Crystal & System & Method & Remark & Result \\
\hline
interstitially incorporated Al in amorphous MgSiO$_{3}$ & q = +3, cell-to-cell mean & DD-PBE0 on r2SCAN geometries & not checked against measurements; a learned potential made the glass; a lower path may be missing & barrier to migrate 10 Å from its lowest site 4.23 eV \\
wurtzite AlN with 16.7% Li and 16.7% Ta on the cation sublattice & fully relaxed, single Al$_{32}$Li$_{8}$Ta$_{8}$N$_{48}$ SQS, single domain & PBEsol & not checked against measurements & elastic constant C11 266 GPa; elastic constant C12 134 GPa; elastic constant C13 118 GPa; elastic constant C33 119 GPa; elastic constant C44 99 GPa \\
4H-SiC & point defect $\mathrm{V_{C}}$, 4H polytype, charge +1, spin 1/2, on the quasi-cubic site of C, about Cs symmetry, nucleus: C with 4 Si at 1.86 to 1.89 Å, 3.74 Å from the atom with the most spin, mean of 2 alike & DD-PBE0 on HSE06 geometries & - & isotropic ¹³C hyperfine coupling a 12.7 MHz; axial ¹³C hyperfine coupling b (A∥ = a + 2b) 2.44 MHz; net spin on the atom (in its Voronoi cell) 0.024 electrons \\
bare Ru(0001) & C atom (in CO; bonded to O, and to 3 Ru of the surface) of reacted RuCpEt(CO)2 (split into C8H10ORu (on Ru) and CO (on Ru)), coverage 0.99 per nm² & RPBE ΔSCF on r2SCAN+rVV10 geometries & not checked against measurements; other products may be lower & core-level C 1s binding-energy shift (relative to C bonded to O and Ru in gaseous RuCpEt(CO)2, after adding the adsorbate-free surface's work function) -2.62 eV \\